First-principles data

Task: estimate the HSE06 result for Ni₅S (P-1) (constrained to the Pd₅S lattice) (remark: doubtful: the cells may differ in a second way, such as a distortion that only some of them made, so their differences needn't come from the stated change).
Answer: total magnetic moment per atom 0.73 μB per atom